Simulation summary

formula, case, method, remark, core-level Zn 2p binding-energy shift (relative to its element's mean in the defect-free film) [eV]
non-crystalline In–Ga–Zn oxide with [In]:[Ga]:[Zn] = 2:1:3, "Zn atom (neighbours O at 1.90, 1.93, 1.95 and 1.98 Å; nearest metal Zn at 2.87 Å), pristine, quenched model 7", LAK ΔSCF on r2SCAN geometries, not checked against measurements; a learned potential made the glass, -0.04